Compound & Symmetry & Case & Method & Work function [eV] \\
\hline
WTaB & Cmcm & (110) surface, top layer a half-occupied layer of W, then Ta & r2SCAN & 4.21 \\
PrCo2In & Pmma & (100) surface, ending in half a plane of Co over PrCoIn & r2SCAN & 3.61 \\
PtPdIrRu & P4mm & (101) surface, top layer Ir, then Pd & r2SCAN & 5.05 \\
Ru$_2$YSi$_2$ & I4/mmm & (103) surface, top layer Ru, then Si & r2SCAN & 4.24 \\
Y6Pt13Al4 & Im-3m & (100) surface, ending in 4 Pt over Y & r2SCAN & 4.21 \\
Cu$_2$YO$_4$ & C2/c & (11$\bar{1}$) surface, top layer O, then O and 3 Cu & r2SCAN & 6.51 \\
IrRu$_4$Y$_2$B$_4$ & Fmmm & (010) surface, top layer 2 B, then 4 Ru & r2SCAN & 5.35 \\
AlZr$_4$C$_3$ & P6$_3$/mmc & (10$\bar{1}$0) surface, top layer Al (out of Zr$_2$AlC$_2$), then 2 Zr (out of Zr$_4$C$_2$), 2 C (out of Zr$_2$AlC$_2$), Zr$_2$Al (out of Zr$_2$AlC$_2$), Zr$_2$C$_2$ (out of Zr$_4$C$_2$), Zr$_2$C$_2$ (out of Zr$_2$AlC$_2$) and Zr$_2$AlC$_2$ & r2SCAN & 3.33 \\